At the RPBE level, Ru2TiAl [P4/mmm] shows a density of states within about 0.4 eV of the Fermi level of 0.578 states/eV per atom.
At the DFT (r2SCAN) level, MgCN2 [R-3m] ((0001) biaxial strain, ε = +1.2%) shows a hole mass (harmonic mean over directions) of 1.176 m_e, an energy relative to the unstrained cell of 1.447 meV/atom and a mean in-plane stress, positive in tension of 2.132 GPa.
In the lab, PbTe (Fm-3m) shows a bulk modulus of 39.8 GPa. According to DFT (r2SCAN), rock-salt PbTe [Fm-3m] has a bulk modulus of 44 GPa.
According to DFT (PBEsol), Pd7Li [Fm-3m] has a phonon-limited resistivity at 300 K of 11.8 μΩ cm.